DFT results

Pd<sub>5</sub>Si (space group Cmcm), Al<sub>Si</sub>, 1 out of 6 by DFT-PBEsol -> energy of substitution -0.20 eV
Al<sub>2</sub>In<sub>4</sub>P<sub>3</sub>As<sub>3</sub> (space group Pmm2), Sn<sub>P</sub> (site 2 of 3), 1 out of 6 by DFT (r2SCAN) -> energy of substitution 2.19 eV
Ga<sub>3</sub>Co<sub>4</sub>Mn (space group R-3m), Al<sub>Ga</sub> (14-fold site), 1 out of 12 by DFT (r2SCAN) (remark: doubtful: it includes the strain energy of another functional's geometry) -> energy of substitution -0.59 eV
GaPd<sub>4</sub>La (space group Cmmm), Zn<sub>Ga</sub>, 1 out of 6 by SevenNet-0 (machine-learned potential) -> energy of substitution 0.54 eV
Rh<sub>2</sub>CaSi<sub>2</sub> (space group I4/mmm), Ga<sub>Si</sub>, 1 out of 10 by optB86b-vdW (remark: doubtful: it includes the strain energy of another functional's geometry) -> energy of substitution 0.57 eV
ScNi2Ag (space group P4/mmm), Ti substituting for Sc, 1 in 8 by DFT (r2SCAN) -> energy of substitution 0.88 eV
Co<sub>3</sub>Si (space group P6<sub>3</sub>/mmc), Re<sub>Si</sub>, 1 out of 6 by PET-OMAD-S (machine-learned potential) -> energy of substitution 1.10 eV
Pd4NiAlP (space group P4/mmm), Zn substituting for Pd, 1 in 16 by hybrid DFT (HSE06) -> energy of substitution 1.15 eV